Computed values

| Formula | System | Theory | Remark | Result |
|---|---|---|---|---|
| AlCl₃ on SH/H-terminated Ge(100)-(2×1), one of each per dimer, with the SH groups all on one side of the dimer row | undissociated, 0.78 molecules/nm² | r2SCAN+rVV10 | not checked against measurements; counts from the monomer, though the vapour can be largely dimers | ΔE$_{ads}$ (negative means binding) -1.34 eV |
| CF2 adsorbed on α-cristobalite SiO2(101) with 4.9 Si-CH3 per nm² | coverage 0.61 per nm², intact | ωB97M-V//r2SCAN+rVV10 | not checked against measurements; at best metastable, as a reacted form is lower in r2SCAN+rVV10 | ΔE$_{ads}$ (negative means binding) -0.19 eV |
| Cl$_2$/anatase-TiO$_2$(101), clean surface | coverage 0.86 per nm², intact | ωB97M-V//r2SCAN+rVV10 | not checked against measurements | ΔE$_{ads}$ (negative means binding) -0.43 eV |
| Sn(NMe2)4 adsorbed on bare Pt(111) | coverage 0.94 per nm², intact | rev-vdW-DF2 | the same calculation in r2SCAN+rVV10 missed its lab check; partly dissociated, with a bond stretched by over 18% | ΔE$_{ads}$ (negative means binding) -3.89 eV |
| cyclo-CH(CH$_3$)CH$_2$CH$_2$CH$_2$CH$_2$ adsorption structure on HfN(100) with Hf/N surface termination | - | rev-vdW-DF2 | this method missed its lab check; the program warned about an electronic state | binding energy to the surface (negative if bound) -0.57 eV; E$_f$ (vs. CH$_4$(g), H$_2$(g)) 3.43 eV |
| HfCl$_4$/a-Si$_3$N$_4$ (4.3 F nm⁻², 4.3 NH nm⁻²) | coverage 0.86 per nm², intact | RPBE-D3//r2SCAN+rVV10 | not checked against measurements; one small patch, and a learned potential made the glass; the surface is metastable, as it has a lower form | ΔE$_{ads}$ (negative means binding) -0.86 eV |
| adsorbed C$_2$H$_4$ on the Si$_{0.5}$Ge$_{0.5}$(100)-2×1 surface with singly H-terminated dimers (one H per dimer atom) | coverage 0.82 per nm², intact | RPBE-D3//r2SCAN+rVV10 | not checked against measurements; one random arrangement of the alloy; at best metastable, as a reacted form is lower in r2SCAN+rVV10 | ΔE$_{ads}$ (negative means binding) -0.19 eV |
| atomic Cl adsorbed on hydroxylated wurtzite ZnO(10-10), with 3.0 terminal OH, 3.0 bridging OH and 3.0 H2O per nm² | coverage 0.75 per nm² | rev-vdW-DF2//r2SCAN+rVV10 | not checked against measurements | ΔE$_{ads}$ (negative means binding) -1.11 eV; ΔE$_{ads}$ relative to ½ Cl$_2$(g) 0.31 eV |
| HNMe2 adsorbed on amorphous HfO2 with 6.7 F per nm² | coverage 0.84 per nm², intact | HSE06-D3//r2SCAN+rVV10 | not checked against measurements; one small patch, and a learned potential made the glass; the surface is metastable, as it has a lower form; a bond of the surface opens | ΔE$_{ads}$ (negative means binding) -1.75 eV |
| hexafluoroacetylacetone (enol) adsorbed on bare α-MoO3(010) | coverage 0.77 per nm², intact | ωB97M-V//r2SCAN+rVV10 | not checked against measurements | ΔE$_{ads}$ (negative means binding) -0.46 eV |
| Al(CH$_3$CH(CH$_3$)O)(C$_2$H$_5$)$_2$ bound to the Al termination of γ-TiAl(110) | - | r2SCAN+rVV10//rev-vdW-DF2 | the same calculation in rev-vdW-DF2 missed its lab check; some starts fell apart, so it may be short-lived; the slab's lower magnetic state isn't used | binding energy to the surface (negative if bound) -2.29 eV; ΔE$_f$ [Al(s), CH$_4$(g), H$_2$O(g), H$_2$(g) reference] 2.50 eV |
| Si(OEt)4 adsorbed on bare NiSi(010), in the setting Pnma, whose b is the shortest axis | coverage 0.44 per nm², intact | rev-vdW-DF2 | not checked against measurements; the thin slab distorts; the surface is metastable, as it has a lower form | ΔE$_{ads}$ (negative means binding) -1.30 eV |